Task: estimate the r2SCAN meta-GGA result for Zr on Al's site next to interstitial N in wurtzite AlN (P63mc) (charge -2) (remark: such values missed their lab check).
Answer: initial-state N 1s binding-energy shift from the perfect crystal (one atom 1.1 Å from the defect's centre) -2.80 eV, initial-state N 1s binding-energy shift from the perfect crystal (mean over 2 atoms 1.9 Å from the defect's centre) -1.90 eV, initial-state N 1s binding-energy shift from the perfect crystal (one atom 2.6 Å from the defect's centre) -1.04 eV, initial-state N 1s binding-energy shift from the perfect crystal (one atom 2.9 Å from the defect's centre, the lower in value of 2 sorts there) -0.77 eV, initial-state N 1s binding-energy shift from the perfect crystal (one atom 2.9 Å from the defect's centre, the higher in value of 2 sorts there) -0.60 eV and initial-state N 1s binding-energy shift from the perfect crystal (one atom 3.0 Å from the defect's centre) -2.36 eV